Computed values

Fe$_{3}$Ni$_{2}$ [R-3m], (0001)-oriented surface, 8.2 Å thick film
functional: DFT-PBE
surface energy γ: 2.23 J/m^2

LaCuSbO [P4/nmm], (100)-oriented surface, 4.1 Å thick film
functional: MACE-MPA-0 (machine-learned potential)
surface energy γ: 0.65 J/m^2

fcc Ru, (001)-oriented surface, 16.9 Å thick film
functional: PET-OMat-S (machine-learned potential)
surface energy γ: 2.96 J/m^2

LaY$_{3}$P$_{4}$ [I4/mmm], (100)-oriented surface, 5.8 Å thick film
functional: DFT-PBE
surface energy γ: 0.65 J/m^2

PtCo$_{2}$Si$_{6}$ [Immm], (001)-oriented surface, 11.5 Å thick film
functional: PET-OMat-S (machine-learned potential)
surface energy γ: 1.63 J/m^2

rock salt NbC [Fm-3m], (001)-oriented surface, 13.4 Å thick film
functional: DFT (LDA)
remark: doubtful: it includes the strain energy of another functional's geometry
surface energy γ: 1.83 J/m^2
experiment: NbC (Fm-3m): mean surface energy 2.35 J/m²

beta-Y$_{2}$Si$_{2}$O$_{7}$, (110)-oriented surface, 5.4 Å thick film
functional: PET-MAD-S 1.6 (machine-learned potential)
surface energy γ: 1.28 J/m^2

ordered Mg$_{0.2}$Zn$_{0.8}$O [C2/m], (100)-oriented surface, 17.4 Å thick film
functional: DFT (LDA)
remark: doubtful: it includes the strain energy of another functional's geometry
surface energy γ: 2.68 J/m^2

LiGa$_{3}$ [Pm-3m], (111)-oriented surface, 4.6 Å thick film
functional: DFT-PBE
surface energy γ: 0.47 J/m^2

rock salt CdS [Fm-3m], (110)-oriented surface, 5.7 Å thick film
functional: DFT-PBEsol
surface energy γ: 0.82 J/m^2

TiNiSi$_{4}$ [R-3m], (11-20)-oriented surface, 3.6 Å thick film
functional: vdW-DF-cx
remark: doubtful: it includes the strain energy of another functional's geometry
surface energy γ: 1.82 J/m^2

InGa$_{2}$As$_{2}$Sb [P3m1], (11-20)-oriented surface, 8.5 Å thick film
functional: DFT (LDA)
remark: doubtful: it includes the strain energy of another functional's geometry
surface energy γ: 0.54 J/m^2

NiFe [Cccm], (001)-oriented surface, 8.7 Å thick film
functional: EAM (force field)
surface energy γ: 1.83 J/m^2

MnSnGe [P4/nmm], (100)-oriented surface, 10.8 Å thick film
functional: WC
remark: not the ground state; doubtful: it includes the strain energy of another functional's geometry
surface energy γ: 0.89 J/m^2

TiNiSi [F-43m], (110) surface, 5.9 Å film
functional: DFT-PBE
surface energy γ: 2.35 J/m^2

rock salt LiI, (110)-oriented surface, 4.2 Å thick film
functional: DFT-PBEsol
surface energy γ: 0.17 J/m^2

galena (PbS) [Fm-3m], (001) surface, 17.7 Å film
functional: DFT-PBE
remark: doubtful: it includes the strain energy of another functional's geometry
surface energy γ: 0.16 J/m^2

Ag$_{2}$Se [Cmcm], (010)-oriented surface, 3.9 Å thick film
functional: DFT-PBE
remark: doubtful: it includes the strain energy of another functional's geometry
surface energy γ: 0.08 J/m^2

B27 FeB, (001)-oriented surface, 5.9 Å thick film
functional: DFT-r2SCAN
remark: doubtful: it includes the strain energy of another functional's geometry
surface energy γ: 2.42 J/m^2

CuPt-ordered GaP$_{0.5}$As$_{0.5}$, (11-20)-oriented surface, 8.0 Å thick film
functional: DFT-PBE
surface energy γ: 0.62 J/m^2

SnC [P3m1], (11-20) surface, 3.6 Å film
functional: DFT (LDA)
remark: doubtful: it includes the strain energy of another functional's geometry
surface energy γ: 1.01 J/m^2

ordered Ga$_{0.5}$Al$_{0.5}$Bi [P3m1], (11-20)-oriented surface, 4.5 Å thick film
functional: DFT-PBEsol
surface energy γ: 0.36 J/m^2

ordered W$_{0.5}$Mo$_{0.5}$Si$_{2}$ [Cmme], (110)-oriented surface, 7.8 Å thick film
functional: WC
remark: doubtful: it includes the strain energy of another functional's geometry
surface energy γ: 2.70 J/m^2

BeCo [Pm-3m], (110) surface, 11.0 Å film
functional: DFT-PBEsol
remark: doubtful: it includes the strain energy of another functional's geometry
surface energy γ: 3.04 J/m^2

monoclinic In$_{2}$Ge$_{2}$O$_{7}$, (110)-oriented surface, 10.5 Å thick film
functional: DFT-PBEsol
surface energy γ: 0.92 J/m^2

ordered ZnS$_{0.75}$Se$_{0.25}$ [P3m1], (11-20)-oriented surface, 5.7 Å thick film
functional: PET-OMat-S (machine-learned potential)
surface energy γ: 0.38 J/m^2

W$_{2}$Mo [I4/mmm], (001)-oriented surface, 14.2 Å thick film
functional: PW91
remark: doubtful: it includes the strain energy of another functional's geometry
surface energy γ: 3.96 J/m^2

InSn [C2/m], (010)-oriented surface, 8.5 Å thick film
functional: DFT-PBE
remark: doubtful: it includes the strain energy of another functional's geometry
surface energy γ: 0.35 J/m^2

MnCo$_{2}$Ge [Fm-3m], (110)-oriented surface, 6.0 Å thick film
functional: DFT-PBEsol
surface energy γ: 2.20 J/m^2

MgAl [R-3m], (10-10)-oriented surface, 6.2 Å thick film
functional: DFT (LDA)
remark: doubtful: it includes the strain energy of another functional's geometry
surface energy γ: 0.95 J/m^2

SnSiO4 [Cmmm], (010) surface, 13.0 Å film
functional: DFT-PBEsol
remark: doubtful: it includes the strain energy of another functional's geometry
surface energy γ: 1.25 J/m^2

MoC [P6$_{3}$/mmc], (10-10)-oriented surface, 7.5 Å thick film
functional: DFT-PBEsol
surface energy γ: 2.52 J/m^2